With DFT (r2SCAN), we obtain for orthorhombic Ag2Tl2SiS4 (space group Fddd, no. 70) a clamped-ion permittivity ε∞ computed with the r2SCAN functional of 6.99.
Calculations on monoclinic NbLiF6 (space group C2/m, no. 12) with hybrid DFT (HSE06) yield a calculated minimum direct energy gap of 7.46 eV.
With r²SCAN+rVV10, we obtain for monoclinic Lu2Ca2S5 (space group Cm, no. 8) a formation energy per atom of -2.4 eV atom⁻¹.
With DFT (r2SCAN), we obtain for hexagonal MnTiGe (space group P-62m, no. 189) a mass density of 6.36 g/cm³, an energy above the convex hull of competing phases of -100 meV per atom, a cohesive energy per atom of 4.51 eV atom⁻¹ and a DOS at the Fermi level of 0.36 per eV per atom.
Calculations on Li2Cd2Se3 (space group P-4m2) (no spin) with DFT (r2SCAN) yield a formation energy per atom of -1.0 eV atom⁻¹.
Calculations on monoclinic Mn3KO6 (space group Cm, no. 8) with DFT (r2SCAN) yield a net magnetization of 0.0 μB per atom.
Calculations on orthorhombic AlLuF6 (space group Imma, no. 74) with DFT (r2SCAN) yield an atomic volume of 18 Å³/atom.
With DFT (r2SCAN), we obtain for Th4U3Tc3 (space group P63mc) (no spin) a mass density of 12.91 g/cm³, a cohesive energy per atom of 5.92 eV atom⁻¹ and a DOS at the Fermi level of 1.215 per eV per atom.
With DFT-PBE, we obtain for hexagonal W2LiCN2 (space group P6_3/mmc, no. 194) a mass density of 11.48 g/cm³, an energy above the convex hull of competing phases of 8 meV per atom, a cohesive energy per atom of 6.58 eV atom⁻¹ and a DOS at the Fermi level of 0.42 per eV per atom.
Calculations on rhombohedral NbIr2InS6 (space group R3, no. 146) with r²SCAN+rVV10 yield a net magnetization of 0.0 μB per atom.
With r²SCAN+rVV10, we obtain for rhombohedral Po3O4Te2 (space group R-3m, no. 166) a net magnetization of 0.0 μB per atom.
Calculations on monoclinic ThTl2Cl6 (space group C2/c, no. 15) with r²SCAN+rVV10 yield a formation energy per atom of -2.0 eV atom⁻¹.
Calculations on monoclinic ZrBeN2 (space group Cm, no. 8) with DFT-PBE yield a mass density of 4.82 g/cm³ and a cohesive energy per atom of 6.30 eV atom⁻¹.
With r²SCAN fit to orders, we obtain for orthorhombic ThCrSe3 (space group Pnma, no. 62) a magnon bandwidth from energy mapping of 38 meV, a θCW (fit to energies of magnetic configurations) of 131 K and a Dsw (energy-mapping method) of 53 meV Å².
Calculations on Cu3AlS4 (space group I-42m) with r²SCAN+rVV10 yield a formation energy per atom of -0.6 eV atom⁻¹.
Calculations on lacroixite (NaAlPO4F) with DFT (r2SCAN) yield a net magnetization of 0.0 μB per atom.
Calculations on orthorhombic Fe5ZnO8 (space group P222_1, no. 17) with r²SCAN+U yield a calculated minimum direct energy gap of 0.98 eV.
With r²SCAN+D4, we obtain for monoclinic HgAg2S2 (space group C2/m, no. 12) a lowest optical phonon frequency at Γ of 32 cm-1 and a highest Γ-point phonon frequency without LO–TO splitting of 341 cm-1.
With DFT-PBE, we obtain for tetragonal PdOsBaAs2 (space group I4/mmm, no. 139) an atomic volume of 22 Å³/atom.
With hybrid DFT (HSE06), we obtain for Rb2PbCl6 (space group Fm-3m) a calculated minimum direct energy gap of 2.29 eV and a calculated band-gap energy (incl. SOC) of 2.29 eV.
With DFT (r2SCAN), we obtain for orthorhombic Co2CaLiB2 (space group Cmmm, no. 65) a calculated Eg of 0.0 eV.
Calculations on YTaNb3N5 (space group R-3m) with DFT (r2SCAN) yield a shear elastic modulus of 206 GPa and a tensile modulus of 502 GPa.
Calculations on tetragonal LaLiAs2 (space group P4/nmm, no. 129) with DFT-PBE yield a net magnetization of 0.0 μB per atom.
Calculations on VPtBe (space group P63/mmc) (no spin) with DFT (r2SCAN) yield a compression modulus of 217 GPa.